| compound | space group | system | method | remark | result |
|---|---|---|---|---|---|
| zinc-blende gallium(III) arsenide | - | gold-on-gallium substitution, neutral defect with 2 unpaired electrons, concentration 1 × 10²⁰ cm⁻³ | HSE06 (partly with r²SCAN force constants) + T-matrix and Boltzmann transport | the same calculation in r2SCAN missed its lab check; leaves out scattering by the defect's spin or reorientation; rough, as its electronic state depends on the k-points | average phonon-defect scattering rate at 0.5 THz due to force-constant changes only 0.51 ns⁻¹; average phonon-defect scattering rate at 1 THz due to force-constant changes only 26 ns⁻¹; average phonon-defect scattering rate at 1.5 THz due to force-constant changes only 180 ns⁻¹; average phonon-defect scattering rate at 2 THz due to force-constant changes only 71 ns⁻¹; average phonon-defect scattering rate at 3 THz due to force-constant changes only 53 ns⁻¹; average phonon-defect scattering rate at 4 THz due to force-constant changes only 7.0 ns⁻¹ |
| rock-salt magnesia | - | arsenic-on-magnesium substitution, 1 × 10²⁰ cm⁻³ neutral defects, each with 1 unpaired spin | HSE06 (partly with r²SCAN force constants) + T-matrix and Boltzmann transport | the same calculation in r2SCAN missed its lab check; leaves out scattering by the defect's spin or reorientation | average phonon-defect scattering rate at 2 THz due to force-constant changes only 1.0 ns⁻¹; average phonon-defect scattering rate at 3 THz due to force-constant changes only 5.9 ns⁻¹; average phonon-defect scattering rate at 4 THz due to force-constant changes only 24 ns⁻¹; average phonon-defect scattering rate at 6 THz due to force-constant changes only 100 ns⁻¹; average phonon-defect scattering rate at 8 THz due to force-constant changes only 110 ns⁻¹; average phonon-defect scattering rate at 12 THz due to force-constant changes only 160 ns⁻¹ |
| 4H-silicon carbide | P63mc, No. 186 | manganese-on-carbon substitution, 4H, C(k) site, q = +1, 2 unpaired electrons, off-center Mn resembling an interstitial-vacancy pair, phonon-carrier scattering neglected, defect concentration 1×10²⁰ cm⁻³ | PBEsol (partly with r²SCAN force constants) + T-matrix and Boltzmann transport | the same calculation in r2SCAN missed its lab check on dopants that give free carriers; the defect's scattering is probably a little low; leaves out scattering by the defect's spin or reorientation; from a small supercell, whose images affect the defect strongly | average phonon-defect scattering rate at 2 THz due to force-constant changes only 0.51 ns⁻¹; average phonon-defect scattering rate at 3 THz due to force-constant changes only 3.1 ns⁻¹; average phonon-defect scattering rate at 4 THz due to force-constant changes only 14 ns⁻¹; average phonon-defect scattering rate at 6 THz due to force-constant changes only 200 ns⁻¹; average phonon-defect scattering rate at 8 THz due to force-constant changes only 170 ns⁻¹; average phonon-defect scattering rate at 12 THz due to force-constant changes only 150 ns⁻¹ |
| wurtzite InN | P63mc | Si on In's site, charge +1, no free-carrier scattering, 1e20 defects/cm³ | PBEsol (partly with r²SCAN force constants) + T-matrix and Boltzmann transport | the same calculation in r2SCAN missed its lab check on dopants that give free carriers; the defect's scattering is probably a little low; the host's gap nearly or wholly closes in this functional | average phonon-defect scattering rate at 0.5 THz due to force-constant changes only 0.013 ns⁻¹; average phonon-defect scattering rate at 1 THz due to force-constant changes only 0.20 ns⁻¹; average phonon-defect scattering rate at 1.5 THz due to force-constant changes only 1.2 ns⁻¹; average phonon-defect scattering rate at 2 THz due to force-constant changes only 4.6 ns⁻¹; average phonon-defect scattering rate at 3 THz due to force-constant changes only 34 ns⁻¹; average phonon-defect scattering rate at 4 THz due to force-constant changes only 53 ns⁻¹ |
| diamond cubic silicon | Fd-3m, No. 227 | substitutional barium, charge state +1, 1 unpaired electron, off-center Ba, free-carrier scattering neglected, defect concentration 1×10²⁰ cm⁻³ | HSE06 (partly with r²SCAN force constants) + T-matrix and Boltzmann transport | the same calculation in r2SCAN missed its lab check on dopants that give free carriers; leaves out scattering by the defect's spin or reorientation; from a small supercell, whose images affect the defect strongly; rough, as an atom is too loosely held to be harmonic | average phonon-defect scattering rate at 1 THz due to force-constant changes only 190 ns⁻¹; average phonon-defect scattering rate at 1.5 THz due to force-constant changes only 4.3 ns⁻¹; average phonon-defect scattering rate at 2 THz due to force-constant changes only 30 ns⁻¹; average phonon-defect scattering rate at 3 THz due to force-constant changes only 160 ns⁻¹; average phonon-defect scattering rate at 4 THz due to force-constant changes only 210 ns⁻¹; average phonon-defect scattering rate at 6 THz due to force-constant changes only 180 ns⁻¹ |
| zinc-blende GeSi | F-43m | Ag on Ge's site, ordered model, charge -1, no free-carrier scattering, 1e20 defects/cm³ | HSE06 (partly with r²SCAN force constants) + T-matrix and Boltzmann transport | the same calculation in r2SCAN missed its lab check on dopants that give free carriers; rough, as its electronic state depends on the k-points; the real, disordered material conducts heat much less well; the force constants are rough | average phonon-defect scattering rate at 0.5 THz due to force-constant changes only 0.17 ns⁻¹; average phonon-defect scattering rate at 1 THz due to force-constant changes only 4.0 ns⁻¹; average phonon-defect scattering rate at 1.5 THz due to force-constant changes only 52 ns⁻¹; average phonon-defect scattering rate at 2 THz due to force-constant changes only 250 ns⁻¹; average phonon-defect scattering rate at 3 THz due to force-constant changes only 96 ns⁻¹; average phonon-defect scattering rate at 4 THz due to force-constant changes only 74 ns⁻¹ |
| beta-Si3N4 | P63/m | Ir on Si's site, charge +1, no free-carrier scattering, 1e20 defects/cm³ | HSE06 (partly with r²SCAN force constants) + T-matrix and Boltzmann transport | the same calculation in r2SCAN missed its lab check on dopants that give free carriers; the defect's scattering is probably a little low; this method makes the pure crystal's conductivity far too high | average phonon-defect scattering rate at 2 THz due to force-constant changes only 1.4 ns⁻¹; average phonon-defect scattering rate at 3 THz due to force-constant changes only 21 ns⁻¹; average phonon-defect scattering rate at 4 THz due to force-constant changes only 37 ns⁻¹; average phonon-defect scattering rate at 6 THz due to force-constant changes only 140 ns⁻¹; average phonon-defect scattering rate at 8 THz due to force-constant changes only 150 ns⁻¹; average phonon-defect scattering rate at 12 THz due to force-constant changes only 120 ns⁻¹ |
| monoclinic hafnium dioxide | P21/c, No. 14 | arsenic-on-hafnium substitution, q = +1, n_def = 1 × 10²⁰ cm⁻³, no scattering by free carriers | HSE06 (partly with r²SCAN force constants) + T-matrix and Boltzmann transport | the same calculation in r2SCAN missed its lab check on dopants that give free carriers; the defect's scattering is probably a little low; the host's anharmonic force constants fit less well than usual | average phonon-defect scattering rate at 1.5 THz due to force-constant changes only 2.0 ns⁻¹; average phonon-defect scattering rate at 2 THz due to force-constant changes only 10 ns⁻¹; average phonon-defect scattering rate at 3 THz due to force-constant changes only 69 ns⁻¹; average phonon-defect scattering rate at 4 THz due to force-constant changes only 68 ns⁻¹; average phonon-defect scattering rate at 6 THz due to force-constant changes only 80 ns⁻¹; average phonon-defect scattering rate at 8 THz due to force-constant changes only 130 ns⁻¹ |